Simulation summary

[evGW0@r2SCAN] carbon bisulfide (#60): calculated minimum direct energy gap = 6.402 eV
[HSE06 hybrid DFT] BaO₈Se₂Tl₂ (#166), +3.6% shear strain between [0001] and [11-20]: calculated minimum direct energy gap = 5.608 eV, strain energy per atom = 0.621 meV/atom, τ = 0.309 GPa
[HSE06 hybrid DFT] magnesium monoxide (#221), at 16 GPa: calculated minimum direct energy gap = 6.388 eV, harmonic mean of the directional hole effective masses = 1.008 m_0; vs expt.: MgO (rock-salt, Fm-3m) at ambient pressure: band gap 7.8 eV (approximate)
[DD-PBE0] C₁₀H₁₈Br₂N₄S₂Sn (#2), at 0.5 GPa: calculated minimum direct energy gap = 5.668 eV